Simulation summary

Ca-Y-Sn compound Ca3Y3Sn2 (Pmmm) by rSCAN (remark: doubtful: it includes the strain energy of another functional's geometry) → formation energy -0.41 eV atom⁻¹
ordered Cd0.75Zn0.25Se (Pc) by r²SCAN → mean atomic volume 27.2 A^3/atom
ZrSnS2Se2, sheet by LDA (VWN) → electronic DOS in a window of about ±0.2 eV centered on the Fermi energy 0.166 states/eV per atom
beta-brass (CuZn) (Pm-3m) by PET-OMat-S (machine-learned potential) → formation energy -0.09 eV atom⁻¹ [expt.: formation enthalpy = -23 kJ/mol]